Task: estimate the HSE06@PBE result for the (11-20) surface of Zn2STe in R3m (8.1 Å film).
Answer: calculated minimum direct energy gap 2.751 eV

Task: estimate the HSE06 hybrid DFT result for a neutral Cd vacancy defect (Vac_{Cd}) (next to 4 S) in Cd5HgS5Se in P31m, No. 157 (periodic cell with 36 atoms).
Answer: M_tot per cell 2 μB and maximum local spin moment 0.193 μB

Q: What does LDA (VWN) give for CoFe2MnNi2(001) in P2/m, No. 10 (6.1 Å slab) (remark: doubtful)?
A: The spin polarization near EF is -29.87 %.

Task: estimate the MACE-MPA-0 (machine-learned potential) result for Bi-site Ge (Ge_{Bi}) (site 2 of 2) in Bi2O6PbSn in R3, No. 146 (1 of 8 replaced).
Answer: substitution energy E_sub -1.4 eV

Task: estimate the PET-OMat-S+D3(BJ) (machine-learned potential) result for ordered Al0.75Ga0.25As in P-43m, No. 215.
Answer: bulk modulus 71 GPa

Q: What does revPBE give for MoTaW(100) in Fmm2, No. 42 (4.8 Å slab)?
A: The electronic density of states near the Fermi level (within about 0.2 eV) is 1.400 states/eV per atom.

Q: What does LAK give for a neutral Pd vacancy (4-fold site) in Pd6GeSi2 in P31m (27-atom cell)?
A: The electronic density of states near the Fermi level (within about 0.4 eV) is 0.231 states/eV per atom.

Q: What does DFT (PBEsol) give for ordered CdS0.6Se0.2Te0.2(11-20) in R3m, No. 160 (4.2 Å slab)?
A: The ionisation energy is 5.8 eV.